crystal  space group  case  method  remark  result  measured
PtInTl  F-43m  on the lattice of PtInAl  DFT-PBEsol  without LO-TO splitting  highest optical phonon frequency at Γ 180 cm⁻¹  -
FeLiC2O6  R32  +1.5% uniaxial strain along [0001]  DFT-PBE  -  magnetization M 0.5 μB per atom  -
ZrSiC2  P6_3mc  -1.2% biaxial strain in the (0001) plane  DFT-PBEsol  -  mh* (harmonic average over directions) 0.625 m0; E_strained − E_unstrained 4.236 meV/atom; avg. in-plane stress (+ = tension) -4.144 GPa  -
TaZr  Cmmm  -  PET-OMAD-S (machine-learned potential)  -  ΔEf 0.1 eV atom⁻¹  -
hcp W  -  -  EAM (force field)  doubtful: it relaxed to a cell whose proportions differ from the given one's by over 8%  frequency of the lowest Γ-point optical mode (negative values denote imaginary frequencies) 83.01 cm⁻¹  -
MoWN2  Imm2  -0.8% biaxial strain in the (010) plane  DFT-PBEsol  -  volume per atom 10 Å³/atom  -
WGe2SiO8  C2  -  PET-OMat-S (machine-learned potential)  -  volume per atom 17 Å³/atom  -
NiPdPtFe  Cmmm  +1.5% biaxial strain in the (001) plane  LAK  -  density of states within about 0.2 eV of the Fermi energy 0.699 states/eV per atom; electron spin polarization in an energy window around EF -57.52 %; largest atomic spin magnetic moment 3.364 μ_B  -
MoKS2  P-1  -  SevenNet-l3i5 (machine-learned potential)  doubtful  ΔEf -0.9 eV atom⁻¹  -
MnCrAs2  P-3m1  -  DFT-r2SCAN  -  magnetization M 1.6 μB per atom  -
MnTiSr2O6  P4/mmm  at 8 GPa  PBE+U  not the ground state  calculated electronic band gap 0.0 eV  -
Ge4SSe3  Pm  +0.5% uniaxial strain along [010]  DFT-PBE  doubtful  mh* (harmonic average over directions) 0.570 m0  -
CdZnTe2  P-4m2  -2% biaxial strain in the (001) plane  PW91  -  calculated smallest direct gap 0.736 eV  -
B20 CoGe  P213  at 8 GPa  DFT (LDA)  -  volume per atom 11 Å³/atom  -
NiSi2  Fm-3m  +1% biaxial strain in the (111) plane  DFT-PBE  -  frequency of the lowest Γ-point optical mode (negative values denote imaginary frequencies) 285.4 cm⁻¹  -
WBa3Se6  Fm-3m  -  PET-MAD-S 1.6 (machine-learned potential)  -  volume per atom 33 Å³/atom  -
Mo2W5  Fmmm  -  vdW-DF2  -  density of states within about 0.2 eV of the Fermi energy 0.556 states/eV per atom  -
VWO4  Cmmm  spins alternating (001) planes  DFT-PBE  -  volume per atom 11 Å³/atom  -
GeSi7  Amm2  on the lattice of SnSi7  DFT-r2SCAN  -  nearest-neighbor distance averaged over all atoms 2.408 Å; average distance from the Ge site to its 4 nearest neighbors 2.439 Å  -
TaTiO4  P-42_1m  -2.25% biaxial strain in the (001) plane, other dimensions held  DFT-PBEsol  -  magnetization M 0.1 μB per atom  -
NiAu  C2/m  -2% biaxial strain in the (100) plane  DFT-PBEsol  -  lattice constant a 9.437 Å; lattice parameter b 2.711 Å; c lattice constant 4.392 Å; theoretical density 15.83 g/cm3; nearest-neighbor distance averaged over all atoms 2.512 Å; smallest first-neighbour distance of nickel 2.438 Å  -
CuPr2O4  I4/mmm  +3.6% shear strain between [100] and [001]  DFT-PBEsol  -  density of states within about 0.2 eV of the Fermi energy 1.934 states/eV per atom; electron spin polarization in an energy window around EF 96.32 %; largest atomic spin magnetic moment 1.687 μ_B; E_strained − E_unstrained 2.080 meV/atom; shear stress τ 1.437 GPa  unstrained CuPr2O4 (I4/mmm): ordered moment 0.4 μB (for Cu, neutron scattering)
TiSiO4  F-43m  -  SCAN  -  effective mass of electrons 4.03 m0  -
Cd2SeS  Pmn2_1  +1% biaxial strain in the (001) plane  DFT-PBE  -  volume per atom 28 Å³/atom  -
In4ZnSiN6  Cm  -  SevenNet-0 (machine-learned potential)  -  bulk elastic modulus 132 GPa  -
CdY  Pm-3m  -  DFT-PBEsol  -  density of states within about 0.2 eV of the Fermi energy 1.150 states/eV per atom; average band velocity magnitude at EF 3.034 10⁵ m/s  -
β-AlLi  Fd-3m  +1% uniaxial strain along [001]  PET-OMAD-S (machine-learned potential)  without LO-TO splitting  highest optical phonon frequency at Γ 358 cm⁻¹  -
CdZn3O4  Imm2  -  SevenNet-0 (machine-learned potential)  -  frequency of the lowest Γ-point optical mode (negative values denote imaginary frequencies) -157.9 cm⁻¹  -
MoSeS  P-3m1  +3.6% biaxial strain in the (0001) plane, other dimensions held  PET-MAD-S 1.6+D3(BJ) (machine-learned potential)  -  E_strained − E_unstrained 31.31 meV/atom; avg. in-plane stress (+ = tension) 6.867 GPa  -
GaB3N2P2  Cm  +2% biaxial strain in the (001) plane  GFN1-xTB (tight binding)  -  density of states within about 0.4 eV of the Fermi energy 0.119 states/eV per atom  -
rocksalt EuS  -  -0.8% uniaxial strain along [111]  TPSS  -  average band velocity magnitude at EF 1.415 10⁵ m/s; largest atomic spin magnetic moment 6.401 μ_B  -
SnInAg9Au  P4mm  -  DFT-r2SCAN  -  density of states within about 0.4 eV of the Fermi energy 0.279 states/eV per atom  -